Calculated properties

formula & space group & method & remark & result \\
\hline
tetragonal BaCaGa & I4mm, no. 107 & PBEsol & - & direction-averaged resistivity scaling figure of merit (ρ_0λ) 20.06 10⁻¹⁶ Ω m²; ρλ figure of merit for basal-plane transport 17.07 10⁻¹⁶ Ω m²; (ρλ)_c 30.87 10⁻¹⁶ Ω m²; ν (Hill average) 0.242; v_L (polycrystal) 3.162 km s⁻¹; polycrystalline transverse sound velocity 1.846 km s⁻¹ \\
rhombohedral SrPt2Al & R-3m, no. 166 & PBEsol & - & direction-averaged resistivity scaling figure of merit (ρ_0λ) 15.38 10⁻¹⁶ Ω m²; ρλ figure of merit for basal-plane transport 12.01 10⁻¹⁶ Ω m²; (ρλ)_c 34.95 10⁻¹⁶ Ω m²; ν (Hill average) 0.303; v_L (polycrystal) 3.454 km s⁻¹; polycrystalline transverse sound velocity 1.834 km s⁻¹ \\
tetragonal RhIn2 & P4/mmm, no. 123 & PBEsol & - & direction-averaged resistivity scaling figure of merit (ρ_0λ) 10.86 10⁻¹⁶ Ω m²; ρλ figure of merit for basal-plane transport 8.822 10⁻¹⁶ Ω m²; (ρλ)_c 20.20 10⁻¹⁶ Ω m²; ν (Hill average) 0.310; v_L (polycrystal) 4.437 km s⁻¹; polycrystalline transverse sound velocity 2.330 km s⁻¹ \\
YHfCu2 & P4/mmm & PBEsol & - & direction-averaged resistivity scaling figure of merit (ρ_0λ) 10.61 10⁻¹⁶ Ω m²; ρλ figure of merit for basal-plane transport 9.793 10⁻¹⁶ Ω m²; (ρλ)_c 12.74 10⁻¹⁶ Ω m²; ν (Hill average) 0.329; v_L (polycrystal) 4.112 km s⁻¹; polycrystalline transverse sound velocity 2.077 km s⁻¹ \\
tetragonal CaRuGa2 & P4/mmm, no. 123 & PBEsol & - & direction-averaged resistivity scaling figure of merit (ρ_0λ) 18.05 10⁻¹⁶ Ω m²; ρλ figure of merit for basal-plane transport 18.15 10⁻¹⁶ Ω m²; (ρλ)_c 17.86 10⁻¹⁶ Ω m²; ν (Hill average) 0.247; v_L (polycrystal) 5.051 km s⁻¹; polycrystalline transverse sound velocity 2.926 km s⁻¹ \\
hexagonal NbPtCu & P-6m2, no. 187 & PBEsol & - & direction-averaged resistivity scaling figure of merit (ρ_0λ) 7.596 10⁻¹⁶ Ω m²; ρλ figure of merit for basal-plane transport 9.060 10⁻¹⁶ Ω m²; (ρλ)_c 5.740 10⁻¹⁶ Ω m²; ν (Hill average) 0.336; v_L (polycrystal) 5.088 km s⁻¹; polycrystalline transverse sound velocity 2.531 km s⁻¹ \\
tetragonal BaZn2GeGa & I4mm, no. 107 & PBEsol & doubtful & direction-averaged resistivity scaling figure of merit (ρ_0λ) 17.39 10⁻¹⁶ Ω m²; ρλ figure of merit for basal-plane transport 16.89 10⁻¹⁶ Ω m² \\
tetragonal Ti2NbIn & P4/mmm, no. 123 & PBEsol & - & direction-averaged resistivity scaling figure of merit (ρ_0λ) 9.952 10⁻¹⁶ Ω m²; ρλ figure of merit for basal-plane transport 7.997 10⁻¹⁶ Ω m²; (ρλ)_c 19.47 10⁻¹⁶ Ω m²; ν (Hill average) 0.303; v_L (polycrystal) 5.224 km s⁻¹; polycrystalline transverse sound velocity 2.777 km s⁻¹ \\
rhombohedral Hf2PdN & R3m, no. 160 & PBEsol & - & direction-averaged resistivity scaling figure of merit (ρ_0λ) 17.31 10⁻¹⁶ Ω m²; ρλ figure of merit for basal-plane transport 12.85 10⁻¹⁶ Ω m²; (ρλ)_c 56.58 10⁻¹⁶ Ω m²; ν (Hill average) 0.325; v_L (polycrystal) 4.680 km s⁻¹; polycrystalline transverse sound velocity 2.382 km s⁻¹ \\
rhombohedral BaAuNiGa & R3m, no. 160 & PBEsol & - & direction-averaged resistivity scaling figure of merit (ρ_0λ) 13.67 10⁻¹⁶ Ω m²; ρλ figure of merit for basal-plane transport 10.86 10⁻¹⁶ Ω m²; (ρλ)_c 28.42 10⁻¹⁶ Ω m²; ν (Hill average) 0.396; v_L (polycrystal) 3.087 km s⁻¹; polycrystalline transverse sound velocity 1.283 km s⁻¹ \\
tetragonal TiPtAuCu & I-4m2, no. 119 & PBEsol & - & direction-averaged resistivity scaling figure of merit (ρ_0λ) 35.58 10⁻¹⁶ Ω m²; ρλ figure of merit for basal-plane transport 35.70 10⁻¹⁶ Ω m²; (ρλ)_c 35.34 10⁻¹⁶ Ω m²; ν (Hill average) 0.345; v_L (polycrystal) 4.545 km s⁻¹; polycrystalline transverse sound velocity 2.209 km s⁻¹ \\
hexagonal BaNiZn & P-6m2, no. 187 & PBEsol & - & direction-averaged resistivity scaling figure of merit (ρ_0λ) 19.70 10⁻¹⁶ Ω m²; ρλ figure of merit for basal-plane transport 19.00 10⁻¹⁶ Ω m²; (ρλ)_c 21.29 10⁻¹⁶ Ω m²; ν (Hill average) 0.337; v_L (polycrystal) 3.420 km s⁻¹; polycrystalline transverse sound velocity 1.696 km s⁻¹ \\
tetragonal Mo2VRh & P4/mmm, no. 123 & PBEsol & - & direction-averaged resistivity scaling figure of merit (ρ_0λ) 7.864 10⁻¹⁶ Ω m²; ρλ figure of merit for basal-plane transport 7.628 10⁻¹⁶ Ω m²; (ρλ)_c 8.383 10⁻¹⁶ Ω m²; ν (Hill average) 0.377; v_L (polycrystal) 5.932 km s⁻¹; polycrystalline transverse sound velocity 2.638 km s⁻¹ \\
tetragonal Ag2CuAl & P4mm, no. 99 & PBEsol & - & direction-averaged resistivity scaling figure of merit (ρ_0λ) 9.535 10⁻¹⁶ Ω m²; ρλ figure of merit for basal-plane transport 9.102 10⁻¹⁶ Ω m²; (ρλ)_c 10.54 10⁻¹⁶ Ω m²; ν (Hill average) 0.367; v_L (polycrystal) 4.504 km s⁻¹; polycrystalline transverse sound velocity 2.066 km s⁻¹ \\
rhombohedral LaPdGaZn & R3m, no. 160 & PBEsol & - & direction-averaged resistivity scaling figure of merit (ρ_0λ) 12.03 10⁻¹⁶ Ω m²; ρλ figure of merit for basal-plane transport 10.13 10⁻¹⁶ Ω m²; (ρλ)_c 19.25 10⁻¹⁶ Ω m²; ν (Hill average) 0.353; v_L (polycrystal) 3.961 km s⁻¹; polycrystalline transverse sound velocity 1.887 km s⁻¹ \\
tetragonal ZnAgCu & I4mm, no. 107 & PBEsol & - & direction-averaged resistivity scaling figure of merit (ρ_0λ) 7.980 10⁻¹⁶ Ω m²; ρλ figure of merit for basal-plane transport 7.431 10⁻¹⁶ Ω m²; (ρλ)_c 9.362 10⁻¹⁶ Ω m²; ν (Hill average) 0.378 \\
tetragonal MgAu2Al & P4/mmm, no. 123 & PBEsol & - & direction-averaged resistivity scaling figure of merit (ρ_0λ) 9.681 10⁻¹⁶ Ω m²; ρλ figure of merit for basal-plane transport 8.721 10⁻¹⁶ Ω m²; (ρλ)_c 12.41 10⁻¹⁶ Ω m²; ν (Hill average) 0.363; v_L (polycrystal) 3.732 km s⁻¹; polycrystalline transverse sound velocity 1.733 km s⁻¹ \\
tetragonal PdAgAl2 & P4/mmm, no. 123 & PBEsol & - & direction-averaged resistivity scaling figure of merit (ρ_0λ) 11.42 10⁻¹⁶ Ω m²; ρλ figure of merit for basal-plane transport 11.12 10⁻¹⁶ Ω m²; (ρλ)_c 12.08 10⁻¹⁶ Ω m²; ν (Hill average) 0.361; v_L (polycrystal) 5.062 km s⁻¹; polycrystalline transverse sound velocity 2.362 km s⁻¹ \\
rhombohedral BaRhCu2 & R3m, no. 160 & PBEsol & - & direction-averaged resistivity scaling figure of merit (ρ_0λ) 15.34 10⁻¹⁶ Ω m²; ρλ figure of merit for basal-plane transport 11.32 10⁻¹⁶ Ω m²; (ρλ)_c 52.98 10⁻¹⁶ Ω m²; ν (Hill average) 0.337 \\
ScPd2Zn & P4/mmm & PBEsol & - & direction-averaged resistivity scaling figure of merit (ρ_0λ) 11.87 10⁻¹⁶ Ω m²; ρλ figure of merit for basal-plane transport 18.53 10⁻¹⁶ Ω m²; (ρλ)_c 6.900 10⁻¹⁶ Ω m²; ν (Hill average) 0.382; v_L (polycrystal) 4.651 km s⁻¹; polycrystalline transverse sound velocity 2.030 km s⁻¹ \\
Hf2VIn & P4/mmm & PBEsol & - & direction-averaged resistivity scaling figure of merit (ρ_0λ) 11.54 10⁻¹⁶ Ω m²; ρλ figure of merit for basal-plane transport 9.071 10⁻¹⁶ Ω m²; (ρλ)_c 25.27 10⁻¹⁶ Ω m²; ν (Hill average) 0.323; v_L (polycrystal) 4.060 km s⁻¹; polycrystalline transverse sound velocity 2.078 km s⁻¹ \\
SrLaAgIn & F-43m & r2SCAN & doubtful & direction-averaged resistivity scaling figure of merit (ρ_0λ) 16.44 10⁻¹⁶ Ω m² \\
tetragonal ordered Mg0.5Zn0.5Hf & P4mm, no. 99 & PBEsol & - & direction-averaged resistivity scaling figure of merit (ρ_0λ) 12.73 10⁻¹⁶ Ω m²; ρλ figure of merit for basal-plane transport 10.49 10⁻¹⁶ Ω m²; ν (Hill average) 0.261; v_L (polycrystal) 3.921 km s⁻¹; polycrystalline transverse sound velocity 2.229 km s⁻¹; θ_D^el 274.4 K \\
rhombohedral BaMg2Zn & R3m, no. 160 & PBEsol & - & direction-averaged resistivity scaling figure of merit (ρ_0λ) 18.80 10⁻¹⁶ Ω m²; ρλ figure of merit for basal-plane transport 15.55 10⁻¹⁶ Ω m²; (ρλ)_c 32.31 10⁻¹⁶ Ω m²; ν (Hill average) 0.294; v_L (polycrystal) 3.401 km s⁻¹; polycrystalline transverse sound velocity 1.838 km s⁻¹ \\